With HISS, we obtain for the point defect Mo_i in m-HfO2 (M_tot = 1 μ_B at q = -1, M_tot = 0 μ_B at q = -2) (remark: such values missed their lab check) a vertical optical ionization energy, electron to the conduction band, initial charge state -2 of 1.42 eV.